Simulation summary

In2IBr (Amm2, No. 38) was studied in HSE06, where its computed bandgap energy equals 1.25 eV. the beryllium iron aluminum oxide BeFeAlO4 (Imma, No. 74) was studied in r2SCAN+U, where its bulk elastic modulus equals 206 GPa. Within r2SCAN, the lithium nickel fluoride Li2Ni3F12 (P2, No. 3) is found to have a heat of formation of -2.17 eV per atom. CrB (Pnma) was studied in PBE, where its modulus of rigidity equals 175.2 GPa and its E equals 440 GPa.